At the DFT (PBEsol) level, Zr diffusion along the symmetrical [1-10] tilt boundary (Σ = 3, (111) boundary plane) in face-centred cubic Al (remark: the same calculation in r2SCAN missed its lab check) shows an E_m of the substitutional Zr–Al vacancy pair along [1-10] of 1.35 eV and an E_m of the substitutional Zr–Al vacancy pair along [11-2] of 1.35 eV.